Simulation summary

Ca<sub>In</sub> in bixbyite In<sub>2</sub>O<sub>3</sub> (charge +1, spin 1, on the In site with 6 O at a mean 2.18 Å, about Ci symmetry, nucleus: In with 6 O at 2.14 to 2.20 Å, 2.15 Å from the atom with the most spin, mean of 2 alike) was studied in hybrid DFT (HSE06) (remark: a lower, rearranged state exists), where its NQCC of ¹¹⁵In equals -79.2 MHz, its quadrupolar asymmetry parameter η<sub>Q</sub> equals 0.55, its net spin within the atom's Voronoi cell equals -0.009 electrons, its N<sub>s</sub>↑ − N<sub>s</sub>↓ in the atom's PAW sphere equals -0.006 electrons and its l = 1 component of the spin population in the atom's PAW sphere equals -0.008 electrons.
Within DFT (r2SCAN), Rh interstitial in a-InGaZnO<sub>4</sub> (midgap Fermi level) (remark: not checked against measurements; a learned potential made the glass) is found to have a lowest-energy charge state of 3 e.
Within scalar-relativistic r2SCAN, an isolated P⁰–Fe⁰ atom pair (lowest-energy spin-unrestricted solution found) is found to have a total spin squared ⟨S²⟩ at an interatomic distance of 0.5 Å of 3.75, a total spin squared ⟨S²⟩ at an interatomic distance of 0.6 Å of 0.76, a total spin squared ⟨S²⟩ at an interatomic distance of 0.7 Å of 3.76, a total spin squared ⟨S²⟩ at an interatomic distance of 0.8 Å of 3.76, a total spin squared ⟨S²⟩ at an interatomic distance of 0.9 Å of 0.77 and a total spin squared ⟨S²⟩ at an interatomic distance of 1 Å of 0.78.
Within rev-vdW-DF2, cyclo[C(CC)CHCHCHCHCH]* + O* → cyclo[C(CC)CCHCHCHCH]* + OH* on Ru(10-15) is found to have a C–H distance in the transition state, breaking bond of 1.47 Å, a length of the forming H-O bond in the transition state of 1.24 Å, an imaginary frequency of the transition state (magnitude, rigid slab) of 1578 cm⁻¹, a transition-state net Bader charge of the adsorbate of -1.80 e and a ΔE<sub>ZPE</sub>‡ for the forward reaction of -0.17 eV.
Within r2SCAN+rVV10, the reaction N-H* + MoO2Cl2 → N-MoO2Cl* + HCl at a full inhibitor layer of 1,2,4-triazole (bound by triazole + NH2* → C2H2N3* + NH3; 3.4 per nm²), less one molecule per cell, on amorphous Si3N4 with 4.3 NH2 and 4.3 NH per nm² (1.16 nm² cell) (remark: one patch of a glass that a learned potential made; the slab has a lower form) is found to have a reacting Mo···N separation at the transition state of 1.83 Å, a reacting N···H separation at the transition state of 1.38 Å, a reacting Mo···Cl separation at the transition state of 3.48 Å and a reacting H···Cl separation at the transition state of 1.48 Å.
the reaction MoF* → Mo* + F* on Si-terminated tetragonal MoSi2(112) was studied in r2SCAN+rVV10//rev-vdW-DF2 (remark: this method puts whole depositions too far uphill), where its reaction energy for separately adsorbed reactants and products equals 0.02 eV.
Nb<sub>Ga</sub> in ZnInGaO<sub>4</sub> (R3m, rhombohedral) (ordered host, defect in charge state +2) was studied in DFT-PBEsol (remark: its small supercell probably lowers the symmetry), where its niobium–oxygen distance for the 3 closest oxygen neighbors equals 1.88 Å, its spring constant along the Nb–O axis for each of the 3 nearest O atoms equals 18.4 eV/Å², its Nb–O distance (4th to 5th nearest O atoms) equals 1.98 Å and its k<sub>stretch</sub>(Nb–O) for the 4th–5th nearest O equals 8.0 eV/Å².
Within r2SCAN+rVV10//rev-vdW-DF2, MoF<sub>6</sub>* + H* → MoF<sub>5</sub>* + HF* on Mo(111) (remark: this method puts whole depositions too far uphill) is found to have a reaction energy for separately adsorbed reactants and products of -0.84 eV.